{"formula": "Hf–Hg pair (neutral atoms, isolated)", "case": "lowest electronic state found, classical scattering, repulsive part of the potential, Hf projectile on a stationary Hg target, lab-frame energy", "xc": "scalar-relativistic r²SCAN", "remark": "not checked against measurements", "nuclear stopping cross section at 189 eV [eV Å²]": 530, "nuclear stopping cross section at 567 eV [eV Å²]": 1050, "nuclear stopping cross section at 1890 eV [eV Å²]": 2080, "nuclear stopping cross section at 5669 eV [eV Å²]": 3680}